According to r2SCAN-L, cubic V7Rh (space group Im-3m) has a volume of 13.3 Å³/atom.